1. Hf4Bi7Sb (hafnium bismuth antimonide) (I-42m): HSE06 hybrid DFT ΔH_mix relative to HfSb2 (P4/nmm) and HfBi2 (P4/nmm) -2.997 meV/atom